When rhombohedral LuAP (LuAlO3) (R-3c) is calculated with SevenNet-0 (machine-learned potential), the heat of formation is -3.34 eV atom⁻¹.
When rhombohedral GaHf2Si3 (R-3m) is calculated with PET-OMAD-S (machine-learned potential), the min. optical phonon freq. at Γ (imag. as negative) is -35.69 cm-1.
When orthorhombic Cl2LiNa (Amm2) is calculated with HISS (remark: doubtful: the cell and its end members may not have kept one structure), the mixing enthalpy with respect to P63/mmc LiCl and P63/mmc NaCl is 46.55 meV/atom.
We ran GGA-PBEsol on orthorhombic Cu2O3Sr (Cmmm) and found that its V/N is 13.0 Å^3/atom.
We ran r²SCAN on monoclinic Cd2Hg3SSeTe3 (Cm) and found that its theoretical density is 6.858 g/cc, its mean nearest-neighbour distance is 2.690 Å, its length of lattice vector a is 23.37 Å, its b lattice parameter is 4.496 Å, its c-axis length is 6.316 Å and its angle between the a and c axes of the conventional cell is 105.6 °.
When K2NiF4-type Rb2ZnF4 (I4/mmm) is calculated with PET-MAD-S 1.6 (machine-learned potential), the V/N is 16.6 Å^3/atom.
We ran PET-OMat-S+D3(BJ) (machine-learned potential) on MgZn2Cl6 (C2/m) and found that its Voigt–Reuss–Hill shear modulus is 13.59 GPa, its isotropic Young's modulus in the Voigt–Reuss–Hill (VRH) scheme is 34.75 GPa and its ν_VRH is 0.279.
When trigonal C6Si5V (P3m1) is calculated with MS-B86bl, the heat of formation is -0.15 eV atom⁻¹.
When cubic AuNi2Sn (Fm-3m) is calculated with GGA-PBEsol, the C44 is 74.37 GPa and the ν_VRH is 0.418.
When trigonal AgCsF6Pt (P312) is calculated with PET-MAD-S 1.6+D3(BJ) (machine-learned potential), the V/N is 21.1 Å^3/atom.
We ran SCAN on cubic HfSe (F-43m) (remark: doubtful: it includes the strain energy of another functional's geometry) and found that its heat of formation is -0.39 eV atom⁻¹.
We ran r²SCAN on monoclinic CaLaO6TaZn (Cm) (remark: doubtful) and found that its directional harmonic mean hole mass ⟨1/m_h*⟩⁻¹ is 0.729 m_e.
When tetragonal Co2CuTa (P4/mmm) is calculated with EAM (force field) (remark: doubtful: it relaxed to a cell whose proportions differ from the given one's by over 8%), the C44 is 111.7 GPa, the ν_VRH is 0.341, the longitudinal sound speed in the polycrystalline material is 5.065 km/s, the speed of sound (shear waves, polycrystal) is 2.487 km/s and the θ_D from the mean sound velocity is 359.4 K.
When Zn2STe (P3m1) (+1% uniaxial strain along [11-20]) is calculated with GW (G₀W₀@HSE06), the computed minimum direct band gap is 1.717 eV.
When monoclinic Ga2In3Sb5 (Cm) is calculated with PET-MAD-S 1.6+D3(BJ) (machine-learned potential), the compression modulus is 46 GPa.
When Cu2CdSiSTe2Se (Cm) (+1.2% shear strain between [100] and [010]) is calculated with GGA-PBEsol (remark: without LO-TO splitting), the ω_max(Γ) is 428 cm-1.